DFT results

## Si(001)/Si2N2O interface, Si dangling bond (backed by three Si, a centre of the Pb family) with added F near the interface, 0.9 Å into the Si from interface 1
r²SCAN results
remark: one site in one model; the site was built around H, so may be tight; a lower structure may be missing; not checked against measurements
binding energy (positive if bound) relative to a free F atom (charge 0 before and after): 5.52 eV
binding energy (positive if bound) relative to a free F atom (Fermi level at the VBM of Si): 5.52 eV
binding energy (positive if bound) relative to a free F atom (Fermi level at mid-gap of Si): 5.52 eV
binding energy (positive if bound) relative to a free F atom (Fermi level at the CBM of Si): 5.52 eV

## a-In-Ga-O (cation ratio In:Ga = 2:1), In atom (bonded to 6 O; 3.48 Å from the defect) at interstitial H (charge -1; as a hydroxyl; nearest metals Ga at 2.5 Å, In at 2.6 Å, In at 2.7 Å, Ga at 2.8 Å and In at 3.5 Å)
HSE06 on r2SCAN geometries results
remark: such values missed their lab check, which had only other elements; a learned potential made the glass; it may ionize in a larger cell; metals trap two of the electrons, and in HSE06 such forms are almost never as stable as charge +1; the sign means little, as η is near 1
quadrupole coupling C_Q of ¹¹⁵In: 168 MHz

## hydroxylated monoclinic HfO2(001) surface (7.6 bridging OH/nm²), C atom (in C7H11HfN; bonded to H, 2 C and Hf; one of 5 alike) of the adsorbed product of the step O-H* + O-Hf(C5H5)(NMe2)2* → (O)2Hf(C5H5)(NMe2)* + HNMe2 (earlier: HfCp(NMe2)3 binds at O-H and loses NMe2 as HNMe2), coverage 0.95 per nm²
r2SCAN ΔSCF on r2SCAN+rVV10 geometries results
remark: its lab check passed, but had no case like this; the product may have lower forms
core-level C 1s binding energy (from the vacuum level of the adsorbate-free surface, calibrated to one measured line): 289.79 eV

## GaN (10-10) slab with every top Ga bonded to one NH2 and every top N to one H, plus 2.0 adsorbed HCl per nm², 0.99 nm² cell
HSE06//r2SCAN+rVV10 results
shift of the vacuum level from the unmodified surface (against the potential deep in the slab): 1.02 eV